Calculated properties

r²SCAN+SOC run on orthorhombic Ta3Ag2 [Fmmm] finished: volume = 17.5 A^3/atom
WC run on orthorhombic LaZnGe2 [Cmcm] finished: density of states within about 0.2 eV of the Fermi energy = 0.346 states/eV per atom
HSE12s run on BaPb2C2O6F2 [R-3m] finished: computed min. direct gap = 5.557 eV
DFT-HSE06 run on (0 1 0) monoclinic wolframite scandium niobate surface, 5.7 Å film finished: ionization potential (IP) = 8.86 eV
DFT-HSE06 run on (1 0 1) tetragonal Mg2Y3Sc surface [P4/mmm], 13.9 Å film finished: computed bandgap energy = 0.00 eV
HSE03 run on cubic AgS2 [Pa-3], neutral silver-site vacancy, 24-atom cell finished: density of states within about 0.4 eV of the Fermi energy = 0.376 states/eV per atom
DFT-r2SCAN run on MnPt2Al [P4/mmm], (110) surface, 8.0 Å film (remark: not the ground state) finished: surface energy per unit area = 1.76 J m-2
DFT-PBEsol run on hexagonal Ti2VS3 [P6322] finished: density of states within about 0.4 eV of the Fermi energy = 0.637 states/eV per atom, energy relative to the composition-weighted average of TiS and VS in their P63/mmc forms = 2.497 meV/atom
DFT-r2SCAN run on (0 1 0) orthorhombic SrGa2Al surface [Pnma], 10.4 Å film (remark: doubtful) finished: density of states within about 0.2 eV of the Fermi energy = 0.394 states/eV per atom
SCAN+rVV10 run on indium(III) nitride, antimony at the nitrogen position, 1 in 18 (remark: doubtful: it includes the strain energy of another functional's geometry) finished: substitutional energy = 2.93 eV
DFT-r2SCAN run on cubic Fe2Al3Si [Fd-3m], gold at the iron position, 1 in 8 (remark: doubtful: the cells may be in different spin or electronic states, so their differences needn't come from the stated change) finished: density of states within about 0.4 eV of the Fermi energy = 0.413 states/eV per atom, total spin moment per cell = 3.98 μB
SOGGA run on Bi2Sn3As6 [Cm], Al substituting for Sn (site 3 of 3), 1 in 9 (remark: doubtful: it includes the strain energy of another functional's geometry) finished: substitutional energy = 0.06 eV
vdW-DF3-opt1 run on (1 1 0) tetragonal Zr4Al surface [I4/m], 19.8 Å film (remark: doubtful: it includes the strain energy of another functional's geometry) finished: surface energy per unit area = 2.15 J m-2
WC run on V2AuS4 [Imm2], (100) surface, 4.7 Å film (remark: doubtful: it includes the strain energy of another functional's geometry) finished: surface energy per unit area = 1.12 J m-2
BEEF-vdW run on monoclinic YScTi2O7 [C2], nitrogen at the oxygen position (site 3 of 4), 7.14% N finished: total spin moment per cell = 1 μB, largest local magnetic moment (spin contribution) = 0.538 μB
DFT-HSE06 run on tetragonal W2Rh3Zn [P4/mmm], neutral antisite tungsten on the zinc sublattice, 24-atom cell finished: density of states within about 0.4 eV of the Fermi energy = 0.334 states/eV per atom